First-principles data

## monoclinic ZrO2 (space group P2_1/c), Ta on the Zr site complexed with Al on the Zr site, charge +1, spin 1/2, about C1 symmetry, nucleus: O with 1 Al at 1.85 Å and 2 Zr at 2.05 to 2.17 Å, 2.67 Å from the atom with the most spin
r2SCAN on HSE06 geometries results
remark: a lower, rearranged state exists; in a test radical the isotropic part was over 25% off the all-electron value
isotropic hyperfine parameter a for ¹⁷O: -10.6 MHz
¹⁷O anisotropic hfi parameter (A∥ − a)/2: -9.79 MHz